Calculated properties

HfW₂TiO₈ in Cmmm, #65 by r²SCAN → longest distance from Hf to its first shell of neighbours 2.139 Å
Sb2Se3 in Pnma, -0.75% biaxial strain in the (100) plane by HSE06@PBE → calculated smallest direct gap 1.219 eV; vs expt.: unstrained Sb2Se3 (orthorhombic, Pnma): smallest direct gap 1.17 eV (298 K)
HfZrTi₂Ir₄Si₄ in Pm, #6, [100]–[010] shear strain: +1.5% by GGA-PBE → density of states within about 0.4 eV of the Fermi level 0.602 states/eV per atom, energy relative to the unstrained cell 1.202 meV/atom, shear stress 1.674 GPa
Li₂VOF₄ in Cmcm, #63 by PBE+U → formation energy -3.05 eV per atom
CaB₆ in Pm-3m, #221, uniaxially strained by -1.5% along [001] by r²SCAN → density 2.493 g/cm³, mean distance to the nearest neighbour 1.855 Å, shortest distance from B to its first shell of neighbours 1.640 Å, longest distance from B to its first shell of neighbours 1.747 Å, mean transverse strain 0.016 %; vs expt.: unstrained CaB6 (cubic, Pm-3m): density 2.49 g/cm³
CoF3 in R-3c by GGA-PBEsol → density of states within about 0.4 eV of the Fermi level 0.969 states/eV per atom, spin polarisation near the Fermi level -58.99 %, largest spin moment on one atom 2.416 μB; vs expt.: ordered moment 4.4 μB (rhombohedral VF3 type, for Co, neutron diffraction)
TlAlSb2 in P-4m2, +3% shear strain between [100] and [001] by PET-OMAD-S (machine-learned potential) → lowest optical phonon at the zone centre (negative if imaginary) 37.28 cm⁻¹
V₂S₅ in Cmmm, #65, under 1 GPa by MACE-MPA-0 (machine-learned potential) → volume 21.2 Å³ per atom